Simulation summary

ωB97X-D3(BJ) gives gaseous HfF4(NCMe) (name: (acetonitrile)tetrafluorohafnium) a distance from the hafnium centre to a ligand fluorine atom of 1.924 Å, a distance between Hf and N of 2.412 Å, a smallest ∠(F–Hf–F) of 99 deg, a max. bond angle F-Hf-F of 118 deg, a min ∠F-Hf-N of 80 deg and a largest angle subtended at Hf by F and N of 179 deg.

ωB97X-D3(BJ) predicts that gaseous HfFCl2⁻ (singlet, anion of: dichlorofluorohafnium) has a distance between Hf and F of 1.922 Å, a distance from the hafnium centre to a ligand chlorine atom of 2.396 Å, a Cl-Hf-Cl bond angle of 134 deg and a θ(Cl–Hf–F) of 113 deg.

ωB97X-D3(BJ) predicts that gaseous HfF3Cl (name: chlorotrifluorohafnium) has a distance from the hafnium centre to a ligand fluorine atom of 1.897 Å, a distance between Hf and Cl of 2.338 Å, a θ(Cl–Hf–F) of 110 deg and a F-Hf-F bond angle of 109 deg.

ωB97X-D3(BJ) gives an intermediate of the gas-phase ligand exchange HfF4 + TiCl4 → HfClF3 + TiCl3F (singlet, with both the old and the new bonds) a d(Hf–F) for the bond broken by the reaction of 2.20 Å, a bond order (Mayer) of the Hf–F bond broken on going from reactants to products of 0.30, a d(Ti–Cl) for the bond broken by the reaction of 2.62 Å, a bond order (Mayer) of the Ti–Cl bond broken on going from reactants to products of 0.46, a Hf–Cl distance (bond formed in the reaction) of 2.46 Å and a Hf-Cl MBO (bond formed on reaction) of 0.67.